1. benzene adsorbed on fluorinated α-Al2O3(0001), with 15.3 bridging F per nm², 0.73 intact molecules per nm²: r2SCAN+rVV10 shortest nonbonded distance from adsorbate C to surface Al 3.71 Å